First-principles data

We ran LAK with a full core hole on r2SCAN geometries on an O atom (neighbours In at 2.11 Å (which has 5 O), In at 2.14 Å (5 O), In at 2.20 Å (5 O); 3.22 Å from the defect) at an O vacancy (charge +2; the missing O was bonded to 3 In; nearest metals In at 2.3 Å, In at 2.5 Å, In at 3.0 Å, In at 3.6 Å and In at 3.7 Å) in amorphous In-Zn mixed oxide with a molar In-to-Zn ratio of 5:1 (broadening of 1 eV, energy axis shifted so the ZnO peak matches experiment) (remark: not checked against measurements; a learned potential made the glass; includes a lasting rearrangement of the glass) and found that its peak cross-section of the O K-edge absorption (1st of 6 peaks) is 0.74 Mb, its peak cross-section of the O K-edge absorption (2nd of 6 peaks) is 0.79 Mb, its peak cross-section of the O K-edge absorption (3rd of 6 peaks) is 0.78 Mb, its peak cross-section of the O K-edge absorption (4th of 6 peaks) is 0.65 Mb, its peak cross-section of the O K-edge absorption (5th of 6 peaks) is 0.61 Mb and its peak cross-section of the O K-edge absorption (6th of 6 peaks) is 0.39 Mb.

When a surface Al atom (bonded to 8 Al, and to W of the adsorbate; 0.1 Å below the adsorbate-free surface's top heavy atom) beside the adsorbed product of the step WCl4* → WCl3* + Cl* (earlier: WCl5 dissociates at its bond to Cl) on clean Al(111) (adsorbed at a surface density of 0.91 × 10¹⁴ per cm²) is calculated with r2SCAN on r2SCAN+rVV10 geometries (remark: the product may have lower forms), the Bader charge of Al (ground state) is 0.94 e and the Bader charge of Al (with the core hole, counting its charge) is -1.32 e.

When InGaZnO4 in the R3m structure with 11.1% Sr occupancy of the Zn positions (dopant density 1.4×10²¹ cm⁻³) (non-SOC calculation, crystal with distinct Ga and Zn layers, ordered array of charge-neutral dopants, undoped lattice constants from r2SCAN) is calculated with r2SCAN (remark: not checked against measurements), the band velocity relative to the undoped band's (corrected for the array's band folding, conduction band, at the level that one electron per dopant would reach) is 1, the spectral weight kept by the unfolded band (conduction band, at the level that one electron per dopant would reach) is 95 %, the share of the band on Sr (conduction band, at the level that one electron per dopant would reach) is 0.4 % and the share of the band on the replaced atom before doping (conduction band, at the level that one electron per dopant would reach) is 0.8 %.

When the reaction Co(tmeda)Cl2* → Co(tmeda)Cl* + Cl* on Si-terminated CoSi2(111) precovered with 6.1 I per nm² (1.49 nm² cell, tmeda: tetramethylethylenediamine) is calculated with rev-vdW-DF2 (remark: this method missed its lab check on clean surfaces' barriers; an adsorbed state may be short-lived; the layer rearranges into a higher form than its reference, and a lower one may exist; the search may have missed a lower arrangement of the layer; no saddle, and the path may rise further), the energy of the proposed path's top above the adsorbed reactant is 0.60 eV.

When the reaction Ni(dmap)2* → Ni(CH3N(CH3)CH2C(CH3)O)(dmap)* + H* on Al/Ni-terminated NiAl(110) precovered with 7.3 CH3 per nm² (1.64 nm² cell, dmap: 1-dimethylamino-2-propoxide) is calculated with RPBE//rev-vdW-DF2 (remark: it binds differently on the clean surface), the energy of the transition state less that on the clean surface, both relative to the gas is 1.05 eV.

When fluorine substituting for oxygen in amorphous indium gallium zinc oxide (In:Ga:Zn = 10:1:1) (at an O site with original In–O bond lengths of 2.15, 2.15, 2.21 and 2.21 Å) is calculated with r2SCAN (remark: a learned potential made the glass; not checked against measurements; one site in one model), the Fermi level, counted upwards from the conduction band minimum, at which the ion takes two electrons and parts into a neutral O vacancy and a distant ion (charge +1) is 0.99 eV.

When a C atom (bonded to 3 H and C; one of 8 alike) of intact adsorbed Hf(NEt2)4 on clean Ru(0001) (adsorbed at a surface density of 0.63 × 10¹⁴ per cm²) is calculated with RPBE ΔSCF on r2SCAN+rVV10 geometries (remark: not checked against measurements), the core-level C 1s binding-energy shift (relative to C bonded to 3 H and C in gaseous Hf(NEt2)4, after adding the adsorbate-free surface's work function) is -0.39 eV.

We ran r2SCAN on a Zn atom (bonded to 4 O; 3.29 Å from the defect) at interstitial H (charge -1; as a hydroxyl; nearest metals Zn at 2.4 Å, Zn at 2.4 Å, Ga at 2.5 Å, Zn at 2.9 Å and Zn at 3.1 Å) in amorphous Ga-Zn mixed oxide with a molar Ga-to-Zn ratio of 1:2 (remark: not checked against measurements; a learned potential made the glass; metals trap two of the electrons, and in HSE06 such forms are almost never as stable as charge +1; includes a lasting rearrangement of the glass; without the cell's charged background, about 0.2 eV higher per unit of positive charge; with the core hole its sign may differ) and found that its initial-state Zn 1s binding-energy shift (relative to its element's mean in the defect-free film) is -0.60 eV and its initial-state Zn 1s binding-energy shift (relative to the same atom without the defect) is -0.04 eV.

When the recoil ejection of HfCl from the surface of hydroxylated monoclinic HfO2(001), with 7.6 bridging OH per nm², then modified (OH replaced by Cl: 0.9 per nm²) (18.21 eV recoil along the outward surface normal applied to HfCl as a unit, bridging ligands included, 5 Hf-O and 1 Cl-Hf surface bonds, Hf 1.80 Å beneath the topmost atom, 1.06 nm² supercell, T = 0 K, single MD trajectory, fragment taken as the kicked atoms with any ligands carried along, less any that detached) is calculated with r2SCAN molecular dynamics (remark: may be off, as the trajectory didn't conserve energy well), the rise of the departing fragment (at 13.3 fs) is 0.53 Å, the rise of the departing fragment (at 26.8 fs) is 1.02 Å, the rise of the departing fragment (at 41.8 fs) is 1.51 Å, the rise of the departing fragment (at 59.8 fs) is 2.02 Å, the rise of the departing fragment (at 80.8 fs) is 2.52 Å and the rise of the departing fragment (at 107.8 fs) is 3.00 Å.

When a surface N atom (bonded to 5 Ti, and to Si of the adsorbate; 0.3 Å above the adsorbate-free surface's top heavy atom) beside intact adsorbed Si(OEt)4 on bare TiN(100) (coverage 0.86 per nm²) is calculated with r2SCAN on r2SCAN+rVV10 geometries, the Bader charge of N (ground state) is -1.97 e.

When F_O-Cl_O in monoclinic zirconium dioxide in #14 (charge +1, spin 1/2, on the O site with 3 Zr at a mean 2.09 Å and the O site with 3 Zr at a mean 2.09 Å, about C1 symmetry, nucleus: Zr with 7 O at 2.05 to 2.28 Å, 3.18 Å from the atom with the most spin) is calculated with DD-PBE0 on HSE06 geometries (remark: not checked against measurements), the quadrupole coupling eQVzz/h of ⁹¹Zr is -10.1 MHz.

When B on Al's site in luzonite Ga3AlAs4 in P-43m (an ordered alloy) is calculated with DD-RSH-CAM, the only stable charge is 0.00 e.

When Sn on Se's site in rhombohedral Bi2Se3 in R-3m (on the 6c site with 3 Bi neighbours at a mean 2.85 Å) is calculated with G0W0 from r2SCAN + r2SCAN+rVV10 relaxation energies (remark: spin-orbit coupling matters here, and is left out; not converged with the cell's size; not checked against measurements), the transition level above valence band (0/-1) is 0.66 eV.

When the second intermediate in the aqueous cleavage of the Si-O bond of SiF3-OZr(OH)3 (a cluster model of a silicate of Zr) by H3PO4 (3 further explicit waters, etchant at 1 mol/L, associative path; at this point: adduct) is calculated with ωB97M-V/SMD//B3LYP-D4, the Si-O Wiberg bond order (bond to the leaving group) is 0.49, the intrinsic atomic orbital charge on the central Si is 2.03 e and the intrinsic atomic orbital charge on the leaving O is -0.81 e.

We ran r2SCAN on W at the Σ3 symmetric tilt boundary with (112) boundary plane and [1-10] tilt axis in fcc Cu (solute coverage of one atom per 0.63 nm²) (remark: only its sign was checked against measurements) and found that its Rice-Wang change in the work of separation per solute atom (negative if embrittling) (solute at its most stable site on either fracture surface) is 0.13 eV and its change in the work of separation per area (solute at its most stable site on either fracture surface) is 0.03 J/m².

We ran r2SCAN ΔSCF on r2SCAN+rVV10 geometries on a surface Zn atom (bonded to 4 O; 1.2 Å below the adsorbate-free surface's top heavy atom; one of 2 alike) beside intact adsorbed ClF3 on hydroxylated wurtzite ZnO(0001) surface with 5.6 OH per nm² in bridge sites (adsorbed at a surface density of 0.92 × 10¹⁴ per cm²) (remark: its lab check passed, but had no case like this; the slab has an unscreened polarization field; partly dissociated, with a bond stretched by over 18%; at best metastable, as a reacted form is lower; a bond of the surface opens) and found that its final-state (screening) part of the Zn 2p3/2 shift (relative to the substrate's own line) is 0.29 eV.

When MoCl4* + SiI3* → MoCl3* + SiClI3* on Si-terminated h-MoSi2(10-11) is calculated with optB88-vdW//rev-vdW-DF2 (remark: the same calculation in rev-vdW-DF2 missed its lab check; the surface itself rearranges; an adsorbate has partly split; a lower path, on which other bonds change too, may exist), the activation barrier from the separately adsorbed reactants is 1.44 eV.

We ran LAK on r2SCAN geometries on an O vacancy holding one H (charge 0; as H on metal; the missing O was bonded to 3 Ga; nearest metals Ga at 1.6 Å, Ga at 2.2 Å, Ga at 2.6 Å, Ga at 2.8 Å and Ga at 3.1 Å) in amorphous In-Ga oxide (In:Ga = 1:2) (remark: not checked against measurements; a learned potential made the glass; this form is never the stable one in HSE06) and found that its standard deviation of the whole ESR pattern from In, Ga and H hyperfine splittings is 185.3 mT, its standard deviation of the whole ESR pattern from In, Ga and H hyperfine splittings (without the nucleus that adds most) is 57.4 mT and its participation ratio of the spin (as a share of a cell of about 180 atoms) is 0.044.

We ran r2SCAN+rVV10 on the band of the Si-O stretch of OH bonded to Si (the higher in wavenumber of 2 such; one mode per cell) at the reacting site before the step O-H* + HfCl4 → O-HfCl3* + HCl on 4H-SiC(0001), with one OH on each top Si atom (1.0 nm² cell) (remark: an idealized termination) and found that its harmonic wavenumber is 940 cm-1 and its harmonic wavenumber with D in place of H is 937 cm-1.

When an N atom (in C2H8N, which has no bond to the surface; bonded to 2 H and 2 C; donating 2 H bonds to O) of reacted HNMe2 (turned into C2H8N (with H from the slab, with no bond to the surface)) on α-quartz SiO2(10-10) with 7.6 vicinal silanols per nm² (adsorbed at a surface density of 0.76 × 10¹⁴ per cm²) is calculated with r2SCAN ΔSCF on r2SCAN+rVV10 geometries (remark: not checked against measurements; other products may be lower), the core-level N 1s binding-energy shift (relative to N bonded to H and 2 C in gaseous HNMe2) is 2.22 eV, the initial-state part of the N 1s shift (relative to N bonded to H and 2 C in gaseous HNMe2) is 3.22 eV and the final-state (screening) part of the N 1s shift (relative to N bonded to H and 2 C in gaseous HNMe2) is -1.00 eV.

When an ordered monolayer of the alcohol C4H10O (R-OH → RO* + ½ H2, R = butyl) on clean Au(111) (coverage 4.58 molecules nm⁻², 1 per surface cell) is calculated with optB88-vdW on rev-vdW-DF2 geometries (remark: not checked against measurements; noisy by about 0.05 eV; without the herringbone reconstruction), the work function of the uncoated surface is 5.46 eV.

When interstitial H near the Ge(111)/GeO2 interface (depth 2.9 Å in Ge (interface 1), bonded to 1 Ge in charge state +1 and to 1 Ge in charge state -1) is calculated with HSE06 (remark: one site in one model; its depth differs with its charge), the net spin moment (charge state +1) is 0.00 μB, the length of the H atom's shortest bond, to Ge (charge state +1) is 1.565 Å and the intrinsic atomic orbital (IAO) charge of the H atom (charge state +1) is -0.10 e.

When TiI4(ads) → TiI3(ads) + I(ads) on Al-terminated Al3Ti(110), CH3CH(CH2)CH3-precovered at 3.6 nm⁻² (1.4 nm² surface supercell) is calculated with harmonic transition-state theory on r2SCAN+rVV10//rev-vdW-DF2 (remark: the same calculation in rev-vdW-DF2 missed its lab check on clean surfaces' barriers; any barrier to entering the layer is left out; may be too fast, as any rise to the separated fragments isn't counted), the log10 of the reaction probability per collision from the gas (300 °C, if the layer doesn't block it) is -3.9.

When the reaction O-H* + Si2Cl6 → O-Si(SiCl3)Cl2* + HCl (first ligand exchange; SiCl3 = trichlorosilyl) on hydroxylated anatase TiO2(001), with 4.7 terminal OH per nm² (1.28 nm² cell) is calculated with ωB97M-V//r2SCAN+rVV10 (remark: not checked against measurements; a more strongly bound state lies off this path), the adsorption energy before reaction (negative if bound) is -0.71 eV.